We ran DFT (PBE) on Ti3CN2 (P-3m1) and found that its unit-cell edge length a is 3.025 angstrom, its c is 7.409 angstrom, its mass per unit volume is 5.192 g cm⁻³, its nearest-neighbor distance averaged over all atoms is 2.128 angstrom, its shortest bond length from Ti to its first coordination sphere is 2.123 angstrom and its maximum first-shell Ti–neighbour separation r_max is 2.162 angstrom.

We ran DFT (PBE) on InN3ScY (P3m1) (under biaxial strain of -1.5% in the (0001) plane) and found that its strain along the (0001) plane normal is 0.786 %.

When Cl4CuIn (P2/m) is calculated with r2SCAN+D4, the ΔHf is -1.10 eV/atom.

When Ti2MoPtSi4 (Pm) (at 8 GPa) is calculated with PET-MAD-S 1.6 (machine-learned potential), the cell volume per atom is 14.2 A^3/atom.

When HfO8SnZr2 (P-4m2) is calculated with DFT (PBE), the CBM effective mass is 0.46 mₑ.

When AlO3Sc (R3m) is calculated with vdW-DF2, the Voigt–Reuss–Hill shear modulus is 92.49 GPa, the Hill Young's modulus EH is 235.6 GPa, the single-crystal elastic constant C11 is 287.6 GPa, the single-crystal elastic constant C12 is 125.2 GPa and the single-crystal elastic constant C13 is 117.2 GPa. Experimentally, AlO3Sc (perovskite, Pnma) has a shear modulus of 140 GPa (isotropic aggregate value).

We ran GW (G0W0 from PBE) on BrCsGeI2 (Pmmm) (under biaxial strain of +2% in the (001) plane) and found that its theoretical minimum direct band gap is 2.589 eV.

When BC2Ta3 (I4/mmm) (external pressure of 16 GPa) is calculated with DFT (PBE), the DOS within ~0.2 eV of EF is 0.310 states/eV per atom.